Within GGA-PBEsol, YCrB4 (Pbam) (temperature: 300) (remark: without scattering by spins) is found to have a largest principal value of the PBEsol BTE lattice thermal conductivity tensor at 300 K of 59.28 W/mK, a directionally averaged isotopically pure lattice thermal conductivity κ_lat at 300 K from the Boltzmann transport equation with the PBEsol functional of 58.87 W/mK, a lattice thermal conductivity along the a axis at 300 K from the Boltzmann transport equation with the PBEsol functional of 57.87 W/mK, a κ_L along b at 300 K (BTE, PBEsol) of 53.88 W/mK and a phonon contribution to the thermal conductivity along c at 300 K (Peierls–Boltzmann equation, GGA-PBEsol) of 59.28 W/mK.
Within GGA-PBEsol, Mg2SSe (No. 115) (temperature: 300) is found to have a largest principal value of the PBEsol BTE lattice thermal conductivity tensor at 300 K of 16.10 W/mK, a directionally averaged isotopically pure lattice thermal conductivity κ_lat at 300 K from the Boltzmann transport equation with the PBEsol functional of 15.84 W/mK, a relative contribution of four-phonon processes to the scattering of heat-carrying modes at 300 K, from the Boltzmann transport equation with the PBEsol functional of 13.1 %, a Λ_50 (PBEsol phonon BTE, 300 K) of 81.2 nm, a lattice thermal conductivity along the a axis at 300 K from the Boltzmann transport equation with the PBEsol functional of 16.10 W/mK and a κ_L along b at 300 K (BTE, PBEsol) of 16.10 W/mK.
BaO8V3 (No. 11) (temperature: 300, grain: 50) was studied in GGA-PBEsol (remark: without scattering by spins), where its largest principal value of the PBEsol BTE lattice thermal conductivity tensor at 300 K equals 1.93 W/mK, its directionally averaged isotopically pure lattice thermal conductivity κ_lat at 300 K from the Boltzmann transport equation with the PBEsol functional equals 1.29 W/mK, its lattice thermal conductivity along the a axis at 300 K from the Boltzmann transport equation with the PBEsol functional equals 1.09 W/mK, its κ_L along b at 300 K (BTE, PBEsol) equals 1.93 W/mK and its phonon contribution to the thermal conductivity along c at 300 K (Peierls–Boltzmann equation, GGA-PBEsol) equals 0.86 W/mK.
Within GGA-PBEsol, Cu2MgSiTe4 (No. 121) (temperature: 300) is found to have a largest principal value of the PBEsol BTE lattice thermal conductivity tensor at 300 K of 5.27 W/mK, a directionally averaged isotopically pure lattice thermal conductivity κ_lat at 300 K from the Boltzmann transport equation with the PBEsol functional of 4.97 W/mK, a relative contribution of four-phonon processes to the scattering of heat-carrying modes at 300 K, from the Boltzmann transport equation with the PBEsol functional of 19.8 %, a Λ_50 (PBEsol phonon BTE, 300 K) of 85.7 nm, a lattice thermal conductivity along the a axis at 300 K from the Boltzmann transport equation with the PBEsol functional of 5.27 W/mK and a κ_L along b at 300 K (BTE, PBEsol) of 5.27 W/mK.
FeSb4 (No. 12) (temperature: 300) was studied in GGA-PBEsol (remark: without scattering by electrons; metallic, and in good metals electrons carry most of the heat; the lattice part leaves out scattering by electrons, so may be too high), where its largest principal value of the PBEsol BTE lattice thermal conductivity tensor at 300 K equals 11.20 W/mK, its directionally averaged isotopically pure lattice thermal conductivity κ_lat at 300 K from the Boltzmann transport equation with the PBEsol functional equals 9.54 W/mK, its lattice thermal conductivity along the a axis at 300 K from the Boltzmann transport equation with the PBEsol functional equals 10.41 W/mK, its κ_L along b at 300 K (BTE, PBEsol) equals 8.92 W/mK and its phonon contribution to the thermal conductivity along c at 300 K (Peierls–Boltzmann equation, GGA-PBEsol) equals 8.39 W/mK.
CaFe2O4-type CaCo2O4 (temperature: 300) was studied in GGA-PBEsol, where its largest principal value of the PBEsol BTE lattice thermal conductivity tensor at 300 K equals 39.34 W/mK, its directionally averaged isotopically pure lattice thermal conductivity κ_lat at 300 K from the Boltzmann transport equation with the PBEsol functional equals 23.31 W/mK, its relative contribution of four-phonon processes to the scattering of heat-carrying modes at 300 K, from the Boltzmann transport equation with the PBEsol functional equals 4.5 %, its Λ_50 (PBEsol phonon BTE, 300 K) equals 46.9 nm, its lattice thermal conductivity along the a axis at 300 K from the Boltzmann transport equation with the PBEsol functional equals 14.51 W/mK and its κ_L along b at 300 K (BTE, PBEsol) equals 39.34 W/mK.
Within GGA-PBEsol, spinel zinc cobaltite (temperature: 300) is found to have a largest principal value of the PBEsol BTE lattice thermal conductivity tensor at 300 K of 49.94 W/mK, a directionally averaged isotopically pure lattice thermal conductivity κ_lat at 300 K from the Boltzmann transport equation with the PBEsol functional of 51.77 W/mK, a relative contribution of four-phonon processes to the scattering of heat-carrying modes at 300 K, from the Boltzmann transport equation with the PBEsol functional of 4.5 %, a Λ_50 (PBEsol phonon BTE, 300 K) of 177.1 nm, a lattice thermal conductivity along the a axis at 300 K from the Boltzmann transport equation with the PBEsol functional of 49.94 W/mK and a κ_L along b at 300 K (BTE, PBEsol) of 49.94 W/mK.
zinc-blende magnesium telluride (temperature: 300) was studied in GGA-PBEsol, where its largest principal value of the PBEsol BTE lattice thermal conductivity tensor at 300 K equals 10.73 W/mK, its directionally averaged isotopically pure lattice thermal conductivity κ_lat at 300 K from the Boltzmann transport equation with the PBEsol functional equals 11.07 W/mK, its relative contribution of four-phonon processes to the scattering of heat-carrying modes at 300 K, from the Boltzmann transport equation with the PBEsol functional equals 20.8 %, its Λ_50 (PBEsol phonon BTE, 300 K) equals 174.0 nm, its lattice thermal conductivity along the a axis at 300 K from the Boltzmann transport equation with the PBEsol functional equals 10.73 W/mK and its κ_L along b at 300 K (BTE, PBEsol) equals 10.73 W/mK.
InS6Sc3 (No. 146) (temperature: 300) was studied in GGA-PBEsol, where its largest principal value of the PBEsol BTE lattice thermal conductivity tensor at 300 K equals 2.90 W/mK, its directionally averaged isotopically pure lattice thermal conductivity κ_lat at 300 K from the Boltzmann transport equation with the PBEsol functional equals 2.59 W/mK, its relative contribution of four-phonon processes to the scattering of heat-carrying modes at 300 K, from the Boltzmann transport equation with the PBEsol functional equals 7.6 %, its Λ_50 (PBEsol phonon BTE, 300 K) equals 40.8 nm, its lattice thermal conductivity along the a axis at 300 K from the Boltzmann transport equation with the PBEsol functional equals 2.42 W/mK and its κ_L along b at 300 K (BTE, PBEsol) equals 2.42 W/mK.
chalcopyrite Sb2SiZn (temperature: 300) was studied in GGA-PBEsol, where its largest principal value of the PBEsol BTE lattice thermal conductivity tensor at 300 K equals 17.48 W/mK, its directionally averaged isotopically pure lattice thermal conductivity κ_lat at 300 K from the Boltzmann transport equation with the PBEsol functional equals 17.40 W/mK, its relative contribution of four-phonon processes to the scattering of heat-carrying modes at 300 K, from the Boltzmann transport equation with the PBEsol functional equals 19.6 %, its Λ_50 (PBEsol phonon BTE, 300 K) equals 417.0 nm, its lattice thermal conductivity along the a axis at 300 K from the Boltzmann transport equation with the PBEsol functional equals 17.48 W/mK and its κ_L along b at 300 K (BTE, PBEsol) equals 17.48 W/mK.
Within GGA-PBEsol, Ti3Al2O (P4132) (temperature: 300) (remark: without scattering by electrons; metallic, and in good metals electrons carry most of the heat; the lattice part leaves out scattering by electrons, so may be too high) is found to have a largest principal value of the PBEsol BTE lattice thermal conductivity tensor at 300 K of 16.41 W/mK, a directionally averaged isotopically pure lattice thermal conductivity κ_lat at 300 K from the Boltzmann transport equation with the PBEsol functional of 16.82 W/mK, a lattice thermal conductivity along the a axis at 300 K from the Boltzmann transport equation with the PBEsol functional of 16.41 W/mK, a κ_L along b at 300 K (BTE, PBEsol) of 16.41 W/mK and a phonon contribution to the thermal conductivity along c at 300 K (Peierls–Boltzmann equation, GGA-PBEsol) of 16.41 W/mK.
Within GGA-PBEsol, Lu3O12Sb5 (No. 217) (temperature: 300, grain: 20) is found to have a largest principal value of the PBEsol BTE lattice thermal conductivity tensor at 300 K of 1.22 W/mK, a directionally averaged isotopically pure lattice thermal conductivity κ_lat at 300 K from the Boltzmann transport equation with the PBEsol functional of 1.26 W/mK, a relative contribution of four-phonon processes to the scattering of heat-carrying modes at 300 K, from the Boltzmann transport equation with the PBEsol functional of 13.6 %, a Λ_50 (PBEsol phonon BTE, 300 K) of 21.0 nm, a lattice thermal conductivity along the a axis at 300 K from the Boltzmann transport equation with the PBEsol functional of 1.22 W/mK and a κ_L along b at 300 K (BTE, PBEsol) of 1.22 W/mK.
Within GGA-PBEsol, Cu2ZnSiTe4 (I-4) (temperature: 300, grain: 50) is found to have a largest principal value of the PBEsol BTE lattice thermal conductivity tensor at 300 K of 9.23 W/mK, a directionally averaged isotopically pure lattice thermal conductivity κ_lat at 300 K from the Boltzmann transport equation with the PBEsol functional of 9.07 W/mK, a relative contribution of four-phonon processes to the scattering of heat-carrying modes at 300 K, from the Boltzmann transport equation with the PBEsol functional of 16.6 %, a Λ_50 (PBEsol phonon BTE, 300 K) of 145.8 nm, a lattice thermal conductivity along the a axis at 300 K from the Boltzmann transport equation with the PBEsol functional of 9.23 W/mK and a κ_L along b at 300 K (BTE, PBEsol) of 9.23 W/mK.
Sc3GaS6 (R3) (temperature: 300) was studied in GGA-PBEsol, where its largest principal value of the PBEsol BTE lattice thermal conductivity tensor at 300 K equals 1.95 W/mK, its directionally averaged isotopically pure lattice thermal conductivity κ_lat at 300 K from the Boltzmann transport equation with the PBEsol functional equals 1.73 W/mK, its relative contribution of four-phonon processes to the scattering of heat-carrying modes at 300 K, from the Boltzmann transport equation with the PBEsol functional equals 11.3 %, its Λ_50 (PBEsol phonon BTE, 300 K) equals 15.0 nm, its lattice thermal conductivity along the a axis at 300 K from the Boltzmann transport equation with the PBEsol functional equals 1.62 W/mK and its κ_L along b at 300 K (BTE, PBEsol) equals 1.62 W/mK.
Experiment gives CdSiP2 (I-42d) a thermal conductivity of 13.6 W/(m K) (chalcopyrite, single crystal). cadmium silicon phosphide (CdSiP2) (No. 122) (temperature: 300, grain: 20) was studied in GGA-PBEsol, where its largest principal value of the PBEsol BTE lattice thermal conductivity tensor at 300 K equals 12.37 W/mK, its directionally averaged isotopically pure lattice thermal conductivity κ_lat at 300 K from the Boltzmann transport equation with the PBEsol functional equals 12.30 W/mK, its relative contribution of four-phonon processes to the scattering of heat-carrying modes at 300 K, from the Boltzmann transport equation with the PBEsol functional equals 13.2 %, its Λ_50 (PBEsol phonon BTE, 300 K) equals 352.9 nm, its lattice thermal conductivity along the a axis at 300 K from the Boltzmann transport equation with the PBEsol functional equals 12.37 W/mK and its κ_L along b at 300 K (BTE, PBEsol) equals 12.37 W/mK.
Within GGA-PBEsol, As4BeSi2Zn (No. 82) (temperature: 300) is found to have a largest principal value of the PBEsol BTE lattice thermal conductivity tensor at 300 K of 36.52 W/mK, a directionally averaged isotopically pure lattice thermal conductivity κ_lat at 300 K from the Boltzmann transport equation with the PBEsol functional of 36.61 W/mK, a relative contribution of four-phonon processes to the scattering of heat-carrying modes at 300 K, from the Boltzmann transport equation with the PBEsol functional of 10.0 %, a Λ_50 (PBEsol phonon BTE, 300 K) of 377.2 nm, a lattice thermal conductivity along the a axis at 300 K from the Boltzmann transport equation with the PBEsol functional of 36.52 W/mK and a κ_L along b at 300 K (BTE, PBEsol) of 36.52 W/mK.